transition-state theory on optB88-vdW//r2SCAN+rVV10 (no better than guessing on published processes) gives the initial uptake of Mo(C6H6)2 after the inhibitor bis(dimethylamino)dimethylsilane (100 Pa; a layer with a one-molecule gap in each cell wherever it stays) on pristine TiN(100) against an amorphous SiO2 surface carrying 4.1 OH groups per nm² (precursor at 10 Pa) (remark: r2SCAN+rVV10 missed its lab check on sticking probabilities; first steps on ideal surfaces, not a film's selectivity; one patch of a glass that a learned potential made; the limits are for a further step that takes 1 s or no time; the slab has a lower form; this approach missed its lab check on selectivity; uptake on SiO2 is rough; uptake on TiN(100) is rough) a lower limit of log10 of the uptake rate on TiN(100) over that on SiO2 (350 °C) of 5.5 and a upper limit of log10 of the uptake rate on TiN(100) over that on SiO2 (350 °C) of 7.0.